Simulation summary

Task: estimate the HSE06 hybrid DFT result for a boron–boron defect pair (B_N–B_N) in h-BN in P63/mmc, no. 194 (expt. lattice, Q = +1, spin state S = 1/2, point symmetry ≈ Cs).
Answer: total boron spin population 0.66 electrons and total nitrogen spin population 0.34 electrons